Q: What does the Bethe-Salpeter equation (on r2SCAN's bands) give for Nb2O4BrCl (space group Pmn21) (gap: G0W0)?
A: The binding energy of the lowest singlet exciton by the Bethe-Salpeter equation is 0.308 eV.